According to vdW-DF2, Sn substituting for Cr in LaCrO3 in R-3c (1 in 8) (remark: doubtful: the moment doesn't fit the electron count, so bands are partly filled on this k-mesh) has a total spin moment ms of the cell of 3.338 μB and a max. atomic spin moment ms of 2.649 μB. According to DFT (LDA), K substituting for Li (6-fold site) in Li2CrCl4 in C2/c (1 in 8) (remark: not the ground state) has a total spin moment ms of the cell of 16 μB and a max. atomic spin moment ms of 3.704 μB. According to DFT-PBEsol, Re substituting for Nb in tetragonal YNbO4 in I41/a (1 in 8) has a total spin moment ms of the cell of 2 μB and a max. atomic spin moment ms of 0.909 μB. According to r²SCAN+rVV10, a Fe-for-Sn substitution (FeSn) in CdPSbSn in #24 (1 out of 8) has a total spin moment ms of the cell of 4.078 μB and a max. atomic spin moment ms of 3.359 μB. According to LDA+U, a F-for-O substitution (F_{O}) (4-fold site) in KO8S2V in #148 (1 out of 32) has a total spin moment ms of the cell of 9 μB and a max. atomic spin moment ms of 2.174 μB. At the TM level, a neutral Bi vacancy in Li4SrBi2 in R-3m (49-atom cell) (remark: doubtful) shows a total spin moment ms of the cell of 0.249 μB and a max. atomic spin moment ms of 0.003 μB. At the HLE16 level, a neutral missing O atom (VO) (site 3 of 3) in betaII-lithium manganese silicate (supercell of 32 atoms) shows a total spin moment ms of the cell of 20 μB and a max. atomic spin moment ms of 4.638 μB. At the r²SCAN+rVV10 level, a neutral interstitial H atom (H_{i}) in MnO6SrTe in #149 (supercell of 27 atoms) shows a total spin moment ms of the cell of 8 μB and a max. atomic spin moment ms of 2.466 μB. According to DFT-PBEsol, a neutral Ta-on-Ru antisite defect (TaRu) in Fe3RuTa2 in #194 (supercell of 36 atoms) (remark: doubtful) has a total spin moment ms of the cell of 7.408 μB. According to optPBE-vdW, a neutral Cu-on-Se antisite defect (CuSe) in CuInMn2Se4 in #121 (supercell of 32 atoms) (remark: doubtful) has a total spin moment ms of the cell of 0.334 μB and a max. atomic spin moment ms of 4.048 μB. At the hybrid DFT (HSE06) level, Sc substituting for Ti in UTi2O6 in C2/m (1 in 8) shows a total spin moment ms of the cell of 7 μB and a max. atomic spin moment ms of 1.621 μB. At the mBEEF level, an As-for-S substitution (AsS) (next to 1 Ag, 2 Cr and 1 Ti) in AgCrS4Ti in #24 (1 out of 16) (remark: doubtful: the moment doesn't fit the electron count, so bands are partly filled on this k-mesh) shows a total spin moment ms of the cell of 11.62 μB and a max. atomic spin moment ms of 2.993 μB.